Computed values

crystal; symmetry; system; method; remark; result
second transition state in the aqueous oxidation of the Si-H bond of Si(OSiH3)2(SiH3)-H (a cluster model of silicon's native oxide) by ClO⁻; -; "3 further explicit waters, etchant at 1 mol/L, multistep oxidation; at this point: H-O forms, Si-H breaks and O-Cl breaks"; ωB97M-V/SMD//B3LYP-D4; -; "Si-H Wiberg bond order (bond to the leaving group) 0.60; intrinsic atomic orbital charge on the central Si 1.27 e; intrinsic atomic orbital charge on the leaving H -0.20 e"
ScF3(100) surface at a six-coordinate site; -; ligand transfer F* + Hacac → acac* + HF, which hands acac to a top Sc atom (originally bonded to 6 F), lateral cell area of 1.62 nm²; r2SCAN+rVV10; "this method missed its lab check on barriers; a higher saddle may lie on the way; a lower path may exist; a more strongly bound state lies off this path; the barrier may be largely the molecule's release from another site; the saddle covers only part of the step"; overall barrier (largest rise from any state to a later one, desorption included) 1.03 eV
post-reaction complex of the ligand exchange PtF6 + Al(CH3)2Cl → PtClF5 + Al(CH3)2F in the gas phase; -; spin triplet; ωB97X-D3(BJ); -; "Pt-F distance (bond that the reaction breaks) 3.83 Å; Pt-F Mayer bond order (bond that the reaction breaks) 0.00; Al-Cl distance (bond that the reaction breaks) 3.75 Å; Al-Cl Mayer bond order (bond that the reaction breaks) 0.00; Pt-Cl distance (bond that the reaction forms) 2.20 Å; Pt-Cl Mayer bond order (bond that the reaction forms) 1.10"
diamond-cubic Ge; Fd-3m; Bi on Ge's site next to Bi on Ge's site, in its lowest form at each charge; r2SCAN meta-GGA; -; "relaxation volume (charge 0) 33.1 Å³; slope of the formation energy with tensile biaxial strain in the (001) plane (charge 0) -193 meV/%; slope of the formation energy with tensile strain under uniaxial stress along [110] (charge 0, minimum over orientations) -108 meV/%; slope of the formation energy with tensile strain under uniaxial stress along [110] (charge 0, maximum over orientations) -81 meV/%"
C-type yttrium sesquioxide; -; H-Hf pair (H(i)–Hf(Y)), charge +1, spin 1/2, on the Y site with 6 O at a mean 2.28 Å, about C1 symmetry, nucleus: O with 4 Y at 2.27 to 2.33 Å and 1 H at 2.38 Å, 2.38 Å from the atom with the most spin; DD-PBE0 on HSE06 geometries; this charge is never the stable one; "isotropic ¹⁷O hyperfine coupling a -23.4 MHz; axial ¹⁷O hyperfine coupling b (A∥ = a + 2b) -15.2 MHz; quadrupole coupling eQVzz/h of ¹⁷O -1.36 MHz; net spin on the atom (in its Voronoi cell) 0.088 electrons"
elementary step RuCl4* → RuCl3* + Cl* on the Al termination of RuAl(100) at 16.7 nm⁻² H precoverage; -; 1.07 nm² cell; rev-vdW-DF2; "this method missed its lab check on clean surfaces' barriers; the layer rearranges into a higher form than its reference, and a lower one may exist; it may split as it lands"; activation barrier from the adsorbed reactant 0.74 eV
hexagonal lanthanum sesquioxide; No. 164; Y-Si pair (Y(La)–Si(La)), charge 0, spin 1/2, about Cs symmetry, nucleus: La with 7 O at 2.37 to 2.83 Å, 5.2 Å from the atom with the most spin; r2SCAN on HSE06 geometries; this charge is never the stable one; net spin on the atom (in its Voronoi cell) 0.054 electrons
a 5-atom Au cluster on TiN(111), with a full layer of F in the places of the next N; -; lowest form found, unreacted with the surface; RPBE; "the same calculation in r2SCAN+rVV10 missed its lab check; the intact adatom is only metastable; a larger cell may hold a lower, longer shape; rests on an intact structure that is metastable against reacting with the surface; the program warned about an electronic state; a cluster changed between flat and heaped in this method; the heaped form may be barely stable, or a saddle; an idealized termination"; energy to detach one atom as an isolated adatom 1.83 eV